Simulation summary

- Pt7Ni2 (P-31m), +2.4% biaxial strain in the (11-20) plane: DFT (PBEsol) minimum optical phonon frequency ω$_{min}$ at the Γ point (imaginary modes negative) 57.74 cm^-1
- LiAgS (F-43m): PET-OMAD-S (machine-learned potential) minimum optical phonon frequency ω$_{min}$ at the Γ point (imaginary modes negative) 152.9 cm^-1
- NaLiO2 (P63/mmc): DFT (PBEsol) minimum optical phonon frequency ω$_{min}$ at the Γ point (imaginary modes negative) 94.41 cm^-1, average high-frequency dielectric constant 2.769, directionally averaged long-wavelength refractive index 1.664
- CrIr (Pmma): r2SCAN meta-GGA minimum optical phonon frequency ω$_{min}$ at the Γ point (imaginary modes negative) -34.79 cm^-1